chalcopyrite lithium indium telluride | G0W0@r²SCAN (with r²SCAN's spin-orbit coupling added) | calculated offset of the smallest direct gap above the band gap in G0W0 with SOC: 0.00 eV
Al2GeTe (space group No. 122) | G0W0@r²SCAN (with r²SCAN's spin-orbit coupling added) | calculated offset of the smallest direct gap above the band gap in G0W0 with SOC: 0.00 eV